First-principles data

1. LaAsS (space group Pnma), (101) surface, ending in S (out of LaS) over La (out of LaS) and 2 As: r2SCAN direction-averaged surface stress (tensile positive) 0.5 N/m
2. YMnSi (space group P4/nmm), neutral Y vacancy, Y-rich: r2SCAN formation energy 3.45 eV
3. Cu2HgGeSe2S2 (space group No. 5), chromium-for-copper substitution (Cr_Cu), in the growth that favours it most: r2SCAN with HSE06 band edges (remark: further charges may be stable) E_form (E_F at midgap) 1.25 eV
4. SrYScTe4 (100) (space group No. 10), terminated by a half-occupied layer of Sc over Te, from the bulk band edges: HSE06 electron affinity 3.21 eV
5. alpha-Al2O3 (space group R-3c), C on Al's site next to Zr on Al's site: HSE06 (remark: C_Al–Zr_Al(0) has rearranged away from the named sites) metastable E(1+/0) - E_VBM 4.07 eV, metastable E_CBM - E(1+/0) 4.03 eV, metastable E(0/1−) - E_VBM 6.18 eV, metastable E_CBM - E(0/1−) 1.93 eV
6. monoclinic Dy2O3 (space group C2/m), C on O's site, site 2a at 0 0 0: r2SCAN with HSE06 band edges emission bandwidth at 300 K for hole capture by a center of charge -1 0.57 eV
7. RbAgSe4 (space group No. 19), arsenic-for-selenium substitution (As_Se), site 4a at 0.14 0.36 0.82, in the growth that favours it most: r2SCAN+rVV10 with HSE06 band edges E_form (E_F at midgap) 0.90 eV
8. Ruddlesden–Popper NaNdTiO4 (space group No. 129), oxygen-site vacancy (V_O), site 2c at 0.25 0.25 0.91, in the growth that favours it most: r2SCAN with HSE06 band edges (remark: The perfect crystal gains by a distortion that a defect or a carrier set off in another calculation, so it is probably unstable at 0 K, and these numbers are for the undistorted form) formation energy in the +2 charge state with the Fermi level at the valence band maximum -6.05 eV, formation energy in the +1 charge state with the Fermi level at the valence band maximum -2.50 eV, formation energy in the 0 charge state with the Fermi level at the valence band maximum 1.25 eV
9. BaSnS2 (010) (space group No. 14), terminated by BaS over Sn, from the bulk band edges: r2SCAN+rVV10 electron affinity 1.92 eV
10. barium pyrosulfate (space group No. 2), nitrogen-for-oxygen substitution (N_O), site 2i at 0.17 0.52 0.83: r2SCAN with HSE06 band edges unpaired-electron count n_unp at a net charge of +1 0.00, unpaired-electron count n_unp at a net charge of 0 1, unpaired-electron count n_unp at a net charge of -1 0.00
11. La2Pd2Bi (110) (space group No. 127), terminated by a half-occupied layer of Bi over La: r2SCAN+rVV10 electron work function 3.78 eV
12. Ba4Zr3TiO12 (001) (space group No. 123), terminated by ZrO2 over BaO, ZrO2, BaO and ZrO2, from the bulk band edges: r2SCAN VBM depth below vacuum 5.61 eV